| Compound | Space group | Theory | Remark | Theoretical energy band gap [eV] |
|---|---|---|---|---|
| monoclinic SrPb₂Br₆ | C2/m | DFT-HSE06 | - | 3.93 |
| EuAg2InS4 | I-42m | DFT-r2SCAN | - | 0.00 |
| monoclinic MnGa₂I₆Cl₂ | C2/m | r2SCAN+U+rVV10 | - | 2.56 |
| KCuBr2F | P21/m | DFT-HSE06 | - | 2.18 |
| triclinic C₁₄H₉Cl₃N₂ | P1̄ | r2SCAN+rVV10 | - | 3.65 |
| orthorhombic Au₁₁Bi₃ | Immm | DFT-r2SCAN | - | 0.00 |
| hexagonal BaCu₂Au₃ | P6/mmm | DFT-r2SCAN | - | 0.00 |
| monoclinic TbDyNBrCl₂ | C2/m | DFT-HSE06 | 4f levels left out | 2.81 |